Relaxed structures from a DFT study of interstitial O near the interface of Al2O3 on Al0.25Ga0.75N(0001)

They can include metastable forms and reference structures, such as a clean host or a free molecule. Learned potentials proposed many of the starting structures, and made any amorphous part.

A periodic cell (Al142Ga112H8N150O159, charge -2), relaxed in HSE06:
571
Lattice="11.037 11.47 0 -11.92 11.47 0 -0.3357 -0.4538 23.5157" pbc="T T T"
N 3.045 12.358 0.021
N 5.128 14.656 0.046
N -4.069 17.001 0.012
N 2.533 3.996 0.121
N -0.526 4.793 0.126
N -3.64 5.501 0.076
N 0.808 10.085 0.059
N -3.194 13.867 0.111
N 2.083 15.473 0.128
N -0.974 16.262 0.134
N 0.354 21.564 0.063
N 0.347 1.684 0.207
N 4.714 6.287 0.207
N -4.562 8.606 0.19
N 6.919 8.605 0.186
N -0.09 13.157 0.213
N 8.276 13.873 0.161
N 4.266 17.768 0.214
N 1.739 7.077 0.288
N -1.433 7.84 0.322
N -7.528 9.339 0.264
N 3.948 9.328 0.259
N -2.332 10.897 0.271
N 9.11 10.928 0.333
N -5.381 11.639 0.261
N 6.088 11.641 0.327
N 1.293 18.555 0.295
N -1.879 19.324 0.325
Ga -4.567 15.213 0.644
Al -6.766 12.922 0.682
Al 4.724 12.934 0.736
Ga -9.738 13.645 0.727
Ga 1.728 13.652 0.739
Ga 6.901 15.196 0.697
Ga -1.005 3.006 0.764
Ga 1.23 5.248 0.818
Ga -1.907 6.003 0.816
Ga -4.942 6.782 0.794
Ga -8.913 10.635 0.764
Ga 2.564 10.623 0.766
Ga -0.522 11.338 0.808
Al -3.617 12.166 0.832
Ga -1.473 14.467 0.788
Ga -7.585 15.919 0.784
Ga 3.871 15.944 0.779
Ga 0.772 16.727 0.826
Ga -2.356 17.475 0.813
Ga -5.379 18.236 0.781
Ga -0.965 22.812 0.817
Al 3.491 7.567 0.858
Ga 0.357 8.349 0.858
Ga -2.808 9.101 0.899
Ga 8.665 9.096 0.905
Al 5.663 9.839 0.869
Al -5.808 9.875 0.888
Al 7.836 12.193 0.89
Al 3.045 19.058 0.865
Ga -0.088 19.828 0.862
N -6.884 12.838 2.538
N -3.567 12.04 2.647
N -4.503 15.326 2.559
N -0.98 2.97 2.714
N 4.321 4.482 2.733
N -4.962 6.81 2.745
N 6.509 6.832 2.733
N 3.396 7.561 2.742
N -8.955 10.655 2.721
N 2.558 10.668 2.724
N -0.499 11.36 2.748
N 4.722 12.871 2.679
N -9.805 13.646 2.7
N 1.704 13.642 2.71
N -1.436 14.434 2.728
N 6.945 15.201 2.694
N 3.866 15.966 2.736
N 2.955 19.04 2.747
N 1.235 5.3 2.767
N -1.87 6.004 2.768
N 0.394 8.302 2.799
N -2.745 9.058 2.813
N 8.72 9.097 2.821
N -5.813 9.935 2.769
N 5.655 9.902 2.753
N 10.936 11.371 2.758
N 7.791 12.158 2.767
N 0.791 16.774 2.772
N -2.296 17.508 2.763
N -0.054 19.78 2.801
Al 6.053 11.659 3.343
Al -8.497 12.401 3.306
Al 2.992 12.404 3.34
Ga -6.22 14.607 3.345
Ga 5.187 14.67 3.325
Ga -4.089 16.995 3.335
Ga 0.353 1.7 3.361
Ga 2.565 3.97 3.352
Ga -0.531 4.744 3.385
Ga -3.656 5.513 3.36
Ga 4.754 6.266 3.358
Al 1.681 7.041 3.381
Ga -1.412 7.797 3.387
Ga -4.538 8.616 3.413
Ga 6.946 8.587 3.41
Ga -7.59 9.397 3.356
Ga 3.867 9.363 3.351
Ga 0.816 10.113 3.402
Ga -2.292 10.866 3.376
Ga 9.157 10.892 3.397
Al -5.375 11.807 3.401
Ga -0.108 13.173 3.359
Ga -3.32 13.9 3.385
Ga 8.282 13.951 3.359
Ga 2.096 15.447 3.353
Ga -0.995 16.2 3.387
Ga 4.306 17.765 3.359
Al 1.237 18.519 3.38
Ga -1.852 19.281 3.39
Ga 0.362 21.585 3.405
O -5.005 13.401 4.08
N 6.08 11.649 5.245
N -8.513 12.369 5.242
N 0.308 1.722 5.321
N -2.699 2.471 5.32
N 2.503 3.993 5.309
N -0.57 4.707 5.347
N -3.672 5.529 5.317
N -6.689 6.306 5.321
N 4.773 6.351 5.32
N 1.655 7.041 5.283
N -1.448 7.834 5.342
N -7.662 9.359 5.312
N 3.835 9.401 5.304
N -2.305 10.833 5.343
N 2.969 12.368 5.259
N -0.105 13.19 5.325
N 5.202 14.681 5.286
N 2.105 15.447 5.308
N -4.116 17.011 5.301
N 1.215 18.504 5.281
N -1.889 19.308 5.342
N -4.486 8.522 5.368
N 6.985 8.564 5.363
N -10.657 10.128 5.353
N 0.825 10.128 5.351
N 9.17 10.838 5.352
N -5.433 11.489 5.372
N -3.041 13.971 5.424
N -6.394 14.799 5.405
N -0.977 16.188 5.353
Ga 2.112 2.193 5.936
Al -0.976 2.956 5.949
Ga -4.065 3.726 5.92
Ga 4.254 4.566 5.946
Ga -1.885 6.027 5.924
Al -4.949 6.789 5.913
Al 6.523 6.795 5.904
Ga -8.063 7.573 5.918
Ga 3.418 7.601 5.918
Ga 0.339 8.332 5.938
Al -2.755 9.09 5.929
Al 8.732 9.082 5.931
Ga 5.629 9.866 5.914
Al -8.917 10.638 5.919
Al 2.546 10.638 5.926
Ga 7.844 12.146 5.925
Ga -3.671 12.168 5.897
Ga -6.693 12.917 5.857
Ga 4.735 12.896 5.902
Ga 1.663 13.66 5.947
Ga -4.534 15.158 5.882
Ga 3.876 15.974 5.894
Ga -2.329 17.481 5.914
Ga -0.098 19.798 5.938
Ga -0.087 -0.08 5.962
Ga 1.199 5.259 5.953
Ga -5.869 9.786 5.97
Ga -0.546 11.394 5.958
Al -1.37 14.44 5.983
Ga 0.781 16.729 5.952
N -4.947 6.793 7.807
N 6.527 6.81 7.801
N -2.729 9.095 7.835
N 8.751 9.1 7.831
N -8.913 10.605 7.83
N 2.565 10.612 7.831
N 3.83 15.962 7.84
N -0.059 -0.051 7.924
N 2.055 2.231 7.928
N -0.983 2.905 7.864
N -4.041 3.694 7.876
N 4.234 4.531 7.891
N 1.235 5.232 7.938
N -1.868 6.012 7.87
N -8.053 7.614 7.879
N 3.423 7.635 7.878
N 0.344 8.318 7.892
N -5.905 9.834 7.923
N 5.583 9.878 7.866
N -0.499 11.421 7.926
N -3.635 12.17 7.896
N 7.843 12.174 7.888
N -6.764 12.915 7.857
N 4.721 12.914 7.857
N 1.626 13.697 7.932
N -1.389 14.384 7.9
N -4.488 15.175 7.878
N 0.814 16.698 7.936
N -2.304 17.482 7.866
N -0.095 19.785 7.892
Ga -6.724 6.297 8.417
Ga 4.752 6.315 8.429
Ga 6.959 8.615 8.434
Al -3.17 13.921 8.431
Ga -6.305 14.712 8.41
Ga 5.185 14.704 8.44
Al 0.333 1.69 8.538
Al -2.73 2.446 8.46
Al 2.555 3.974 8.495
Ga -0.579 4.72 8.506
Ga -3.64 5.518 8.47
Ga 1.674 7.056 8.509
Ga -1.425 7.796 8.503
Ga -4.514 8.604 8.454
Al -7.633 9.369 8.485
Al 3.853 9.384 8.471
Ga -10.667 10.096 8.531
Ga 0.804 10.098 8.533
Ga -2.292 10.892 8.492
Ga 9.196 10.884 8.497
Ga -5.423 11.655 8.477
Ga 6.061 11.66 8.501
Ga -8.515 12.395 8.498
Ga 2.957 12.393 8.511
Al 2.131 15.44 8.481
Ga -1.011 16.194 8.512
Ga -4.085 16.983 8.455
Ga 1.235 18.521 8.509
Ga -1.865 19.259 8.499
Al -0.103 13.157 8.552
N -2.703 2.468 10.346
N -6.71 6.277 10.341
N -3.142 13.944 10.333
N 2.64 3.98 10.407
N -3.668 5.532 10.422
N 4.769 6.29 10.351
N -4.534 8.688 10.391
N 6.939 8.702 10.374
N -7.635 9.409 10.383
N 3.854 9.418 10.371
N -2.261 10.881 10.449
N 9.215 10.883 10.447
N -6.323 14.744 10.37
N 5.162 14.739 10.38
N 2.211 15.45 10.396
N -4.111 17.01 10.415
N 0.301 1.682 10.496
N -0.608 4.698 10.482
N 1.693 7.029 10.489
N -1.416 7.758 10.457
N -10.629 10.044 10.504
N 0.852 10.044 10.505
N -5.46 11.673 10.463
N 6.021 11.676 10.466
N -8.556 12.36 10.481
N 2.93 12.362 10.485
N -0.132 13.148 10.506
N -1.044 16.175 10.487
N 1.251 18.497 10.488
N -1.859 19.231 10.452
Ga -4.074 3.713 10.916
Ga 1.228 5.2 10.895
Ga -4.52 15.182 10.896
Ga 0.791 16.669 10.891
Al -1.021 2.931 11.04
Al 4.381 4.563 10.978
Ga -4.975 6.862 10.964
Ga 6.507 6.867 10.959
Ga -7.986 7.595 10.975
Ga 3.494 7.602 10.976
Ga -2.729 9.109 11.001
Ga 8.748 9.107 10.994
Al -5.885 9.908 10.978
Al 5.595 9.908 10.987
Ga -3.641 12.164 11.037
Ga -6.794 12.985 11.009
Ga 4.684 12.982 11.027
Al -1.466 14.403 11.031
Al 3.941 16.03 10.986
Ga 2.086 2.226 11.063
Ga 0.339 8.256 11.144
Al -8.928 10.604 11.112
Al 2.552 10.603 11.11
Ga 7.842 12.156 11.054
Ga 1.645 13.699 11.065
Ga -0.103 19.725 11.14
Ga -1.942 6.011 11.172
Ga -11.978 11.286 11.178
Ga -0.502 11.285 11.18
Ga -2.386 17.48 11.166
H -3.59 12.206 12.58
H 7.878 12.185 12.594
O 1.145 4.986 12.727
O -4.874 7.332 12.734
O 6.605 7.355 12.725
O -6.139 9.896 12.725
O 5.333 9.91 12.73
O -4.587 14.841 12.741
O 0.719 16.456 12.723
O -7.597 7.473 12.778
O 3.876 7.488 12.781
O -2.404 8.956 12.826
O -7.181 13.491 12.842
O 6.895 14.835 12.752
O -7.191 16.231 12.753
O 4.295 16.225 12.755
O -2.845 20.433 12.819
O -1.073 2.973 12.87
O -8.883 10.79 12.914
O 2.592 10.789 12.91
O 4.301 13.488 12.851
O -1.513 14.445 12.865
O 1.879 2.42 12.993
O -2.471 6.111 13.011
O -0.238 10.722 12.991
O 1.442 13.895 12.991
O -2.916 17.587 13.007
O -0.202 19.344 13.049
O -0.678 22.198 12.988
O 0.237 7.873 13.052
Al -3.315 7.645 13.557
Al -6.228 14.852 13.617
Al 5.252 14.851 13.628
Al -3.755 19.121 13.554
Al -2.719 2.851 13.748
Al 0.519 3.546 13.662
Al -6.15 8.285 13.691
Al 5.327 8.295 13.693
Al -3.167 14.317 13.737
Al 0.072 15.025 13.659
Al 3.996 6.042 13.797
Al 0.834 6.369 13.788
Al -7.303 10.724 13.826
Al 4.167 10.736 13.835
Al 3.555 17.504 13.799
Al 0.396 17.838 13.783
Al -0.899 9.193 13.943
Al -1.338 20.666 13.94
Al -8.587 13.626 13.982
Al 2.888 13.629 13.986
Al 1.142 11.15 14.186
Al -10.336 11.158 14.189
O -0.369 5.37 14.61
O 2.411 6.168 14.649
O -3.226 12.75 14.621
O 8.25 12.75 14.619
O -0.809 16.829 14.596
O 1.971 17.635 14.647
Al -2.147 5.708 14.801
O -4.507 8.557 14.753
O 6.972 8.565 14.752
O -6.378 11.868 14.812
O 5.11 11.869 14.818
Al -2.589 17.176 14.791
O -6.37 6.771 14.917
O 5.109 6.782 14.912
O -7.224 9.3 14.865
O 4.249 9.309 14.869
O -7.763 14.987 14.852
O 3.714 14.994 14.851
O -1.889 7.604 14.993
O -8.825 12.163 15.002
O 2.668 12.155 14.996
O -2.898 15.425 15.04
O -2.326 19.074 14.986
O 0.438 0.802 15.057
O -2.453 3.956 15.051
O 0.753 9.649 15.127
O -1.993 10.196 15.114
O 9.482 10.196 15.11
O 0.006 12.27 15.057
O -5.224 14.378 15.077
O 6.254 14.381 15.086
O 0.309 21.122 15.122
Al -1.747 11.918 15.252
Al 9.727 11.917 15.255
O 0.837 3.353 15.397
Al -4.875 12.552 15.428
Al 6.61 12.554 15.435
O 0.405 14.821 15.392
O -3.955 5.849 15.539
O -4.397 17.321 15.533
Al -3.462 9.538 15.835
Al 8.016 9.54 15.836
Al -4.965 7.237 16.007
Al 6.516 7.24 16.004
Al -3.974 4.137 16.187
Al -4.418 15.606 16.179
Al -0.119 4.74 16.329
Al -0.557 16.211 16.322
Al 2.36 6.341 16.422
O -4.206 11.004 16.395
O 7.28 11.009 16.404
Al -7.41 12.221 16.356
Al 4.08 12.222 16.357
Al 1.92 17.815 16.417
Al 0.549 1.927 16.554
Al -7.447 9.024 16.555
Al 4.031 9.028 16.558
Al 0.116 13.399 16.552
Al -7.559 15.318 16.596
Al 3.917 15.326 16.593
O -8.963 8.097 16.717
O 2.516 8.095 16.727
O -1.173 1.287 16.772
O -1.733 5.692 16.822
Al 0.991 9.107 16.775
O -1.6 12.753 16.772
O -2.17 17.163 16.81
Al 0.549 20.576 16.769
O 0.748 6.131 16.879
Al -1.835 7.472 16.915
O 0.305 17.608 16.865
Al -2.272 18.943 16.904
O -3.492 8.173 16.98
O -5.764 12.797 17.028
O 5.719 12.802 17.034
O -3.93 19.643 16.975
O 3.384 13.732 17.142
O -6.168 7.94 17.22
O 5.315 7.949 17.218
O -8.099 13.728 17.151
O -5.981 15.878 17.237
O 5.494 15.88 17.24
O 3.278 5.108 17.282
O -0.67 8.773 17.302
O -7.524 10.654 17.292
O 3.958 10.66 17.297
O 2.832 16.581 17.286
O -1.113 20.248 17.294
O -0.208 3.407 17.549
O -0.639 14.878 17.542
O -2.984 3.702 17.668
O -3.419 15.173 17.657
Al -4.752 11.748 17.92
Al 6.731 11.753 17.928
Al -2.301 13.856 17.941
Al -1.86 2.385 17.953
O -10.426 12.784 17.983
O 1.072 12.79 17.99
O -9.916 9.797 18.355
O 1.571 9.805 18.356
Al -2.834 16.717 18.548
Al -2.397 5.243 18.563
O -3.423 12.57 18.625
O 8.05 12.575 18.647
Al -8.63 13.713 18.843
Al 2.828 13.707 18.822
O -1.753 7.116 18.864
Al -6.418 7.58 18.944
Al 5.067 7.589 18.941
O -2.19 18.597 18.852
Al -1.195 9.2 18.984
Al -1.647 20.671 18.974
O -5.574 10.694 19.075
O 5.9 10.715 19.089
Al -10.406 11.38 19.085
Al 1.083 11.382 19.098
Al -6.025 16.027 19.067
Al 5.447 16.016 19.064
O 2.103 3.592 19.201
Al 2.935 5.213 19.245
O -7.744 8.726 19.245
O -2.794 10.013 19.198
O 8.676 10.018 19.213
Al -7.397 10.563 19.211
Al 4.081 10.571 19.217
O -0.63 10.918 19.181
O 1.662 15.062 19.21
Al 2.483 16.69 19.25
O -1.084 22.388 19.168
Al 0.279 3.365 19.335
O 4.648 5.928 19.287
O 3.741 8.736 19.252
Al -0.17 14.846 19.334
O 4.203 17.387 19.298
O 1.695 6.556 19.356
O 1.244 18.034 19.358
O -0.921 2.062 19.481
O -0.832 4.844 19.482
Al 1.95 8.36 19.522
Al -2.071 11.861 19.547
O -8.526 11.987 19.452
O 2.956 11.996 19.469
O -1.362 13.535 19.469
O -7.137 14.679 19.527
O 4.342 14.664 19.538
O -1.266 16.327 19.461
Al 1.5 19.838 19.531
O -3.949 5.114 19.58
Al 9.404 11.861 19.566
O -4.38 16.608 19.558
Al -0.178 6.567 19.688
Al -4.368 9.589 19.711
Al 7.103 9.615 19.735
Al -0.628 18.044 19.692
O -4.992 8.004 19.803
O 6.482 8.03 19.809
O 0.134 8.415 19.938
O -0.326 19.896 19.956
O -10.35 11.115 20.992
O 1.144 11.116 21.015
O 0.546 3.537 21.215
O 3.052 5.032 21.171
O -7.508 10.523 21.169
O 3.975 10.527 21.191
O -5.195 13.499 21.169
O 6.267 13.485 21.23
O 0.099 15.013 21.215
O 2.602 16.506 21.177
O -9.432 8.589 21.348
O 2.051 8.582 21.341
O -2.633 11.991 21.261
O 8.84 12 21.291
O -8.537 13.669 21.382
O 2.952 13.672 21.429
Al -6.688 14.331 21.432
Al 4.775 14.331 21.435
O -6.121 16.17 21.384
O 5.343 16.156 21.425
O -2.545 3.769 21.483
Al -3.895 5.046 21.528
O -0.669 6.278 21.45
O -4.237 9.664 21.476
O 7.225 9.688 21.501
Al -8.758 11.841 21.529
O -2.978 15.25 21.455
Al -4.322 16.538 21.506
O -1.118 17.751 21.453
O -3.468 6.842 21.608
O -6.665 7.561 21.597
O 4.817 7.558 21.598
O -1.445 9.176 21.582
Al 0.48 9.509 21.631
Al 2.734 11.843 21.56
O -3.9 18.344 21.579
O -1.903 20.675 21.618
Al 0.029 20.991 21.633
Al -0.886 4.461 21.732
Al 2.24 3.553 21.758
Al -4.861 7.996 21.768
Al 6.619 8.001 21.763
Al -3.587 13.515 21.75
Al 7.883 13.512 21.784
Al 1.79 15.028 21.764
Al -1.332 15.934 21.75
Al 4.47 5.809 21.861
Al -7.813 8.929 21.92
Al 3.667 8.919 21.912
Al 4.018 17.288 21.867
Al -1.853 7.451 22.015
Al -2.718 10.382 21.985
Al 8.741 10.398 22.032
Al -2.294 18.936 22.017
H 0.003 1.207 22.704
H -0.443 12.689 22.71
H 1.374 6.644 22.785
H -5.691 11.144 22.755
H 5.782 11.165 22.819
H 0.93 18.123 22.792
N -8.797 11.897 23.477
N -6.684 14.204 23.487
